First-principles data

vdW-DF-cx gives a (001)-oriented Hf<sub>2</sub>O surface [Pnnm] (7.9 Å film) (remark: doubtful: it includes the strain energy of another functional's geometry) a γ<sub>surf</sub> of 2.29 J/m2.
vdW-DF-cx predicts that the (100) surface of Y5Bi4Se [I4/m] (19.4 Å film) (remark: doubtful: it includes the strain energy of another functional's geometry) has a γ<sub>surf</sub> of 0.97 J/m2.